PET-OMat-S (machine-learned potential) gives WTaSiGe3 (C2) (remark: without LO-TO splitting) a highest-frequency Γ mode without LO–TO splitting of 329 1/cm. EAM (force field) gives cubic Ag1 Pt7 (Fm-3m) (remark: without LO-TO splitting) a highest-frequency Γ mode without LO–TO splitting of 197 1/cm. SevenNet-l3i5 (machine-learned potential) predicts that orthorhombic Cu3 Ir2 Ni1 (Pmmm) (remark: without LO-TO splitting) has a highest-frequency Γ mode without LO–TO splitting of 205 1/cm. PET-MAD-S 1.6 (machine-learned potential) predicts that orthorhombic Bi3 Cs4 Tl1 (Pmm2) (remark: without LO-TO splitting) has a highest-frequency Γ mode without LO–TO splitting of 105 1/cm. hybrid DFT (HSE06) predicts that rhombohedral C1 Ga1 Hf2 (R3m) (remark: without LO-TO splitting) has a highest-frequency Γ mode without LO–TO splitting of 619 1/cm. hybrid DFT (HSE06) gives trigonal C1 Sc6 (P-31m) (remark: without LO-TO splitting) a highest-frequency Γ mode without LO–TO splitting of 437 1/cm. SevenNet-0 (machine-learned potential) predicts that cubic H6 Na1 Pr1 Ru1 (F-43m) (remark: without LO-TO splitting) has a highest-frequency Γ mode without LO–TO splitting of 1829 1/cm. SevenNet-l3i5 (machine-learned potential) gives TaVNi8 (Pmmm) (remark: without LO-TO splitting) a highest-frequency Γ mode without LO–TO splitting of 258 1/cm.